Calculated properties

formula, space group, system, theory, remark, isotropic ¹⁷⁷Hf hyperfine coupling a [MHz], axial ¹⁷⁷Hf hyperfine coupling b (A∥ = a + 2b) [MHz]
monoclinic HfO2, P21/c, "La substitutional on Hf complexed with a Zr substitutional on Hf, charge 0, spin 1/2, about C1 symmetry, nucleus: Hf with 7 O at 2.03 to 2.22 Å, 3.12 Å from the atom with the most spin", DFT-HSE06, the isotropic part lacks core polarization, -7.28, -0.32